Computed values

HSE06 run on ScYS3 [R3c, #161] finished: calculated direct band gap = 3.194 eV
PBEsol run on MgTiGa6 [P4/mmm, #123] (remark: without LO-TO splitting) finished: highest-frequency Γ mode without LO–TO splitting = 257 1/cm
r2SCAN run on MgCdTeS [Pm, #6], +3.6% shear deformation between [001] and [010] (remark: without LO-TO splitting) finished: highest-frequency Γ mode without LO–TO splitting = 334 1/cm
PBEsol run on TaTiN [P-3m1] finished: electrical resistivity at 300 K = 24.7 uOhm cm
PBE0 run on chalcopyrite ZnSnAs2 [I-42d, #122] finished: calculated bandgap = 1.24 eV; vs lab value: band gap 0.73 eV (chalcopyrite, at Γ)
DD-RSH-CAM run on LiNbTeO6 [R3, #146] finished: calculated direct band gap = 5.233 eV
r2SCAN run on TaVN2 [Pmn21] finished: N(E) within ~0.2 eV of EF = 0.444 states/eV per atom
r2SCAN run on CuSc3P2Te2 [P-4m2, #115] (remark: doubtful) finished: average electron effective mass = 1.75 m_0